Simulation summary

Within RPBE, C diffusion along the Σ9 (221)[1-10] symmetric tilt grain boundary in fcc Ir (remark: the same calculation in r2SCAN missed its lab check) is found to have an interstitial C migration energy along [1-10] of 0.58 eV and an interstitial C migration energy along [11-4] of 2.10 eV. Within DFT-r2SCAN, C diffusion along the coincidence interface of Ir(111) with Ta-terminated WC-type TaN(0001) (matched at 16:13 surface cells, rotated by 13.9°, TaN strained by 2.7% and 2.7%) (remark: this method missed its lab check; an idealized interface) is found to have an interstitial C migration energy along [-101] of 2.75 eV and an interstitial C migration energy along [1-21] of 2.75 eV. Within DFT-PBEsol, C diffusion along the Σ7 (111) twist grain boundary in fcc Cu (remark: the same calculation in r2SCAN missed its lab check) is found to have an interstitial C migration energy along [3-2-1] of 0.79 eV and an interstitial C migration energy along [14-5] of 0.79 eV.